Simulation summary

formula  symmetry  system  theory  computed energy band gap [eV]
orthorhombic V3CP  Cmcm  +1% (001) biaxial strain, out-of-plane dimension fixed  PBEsol  0.00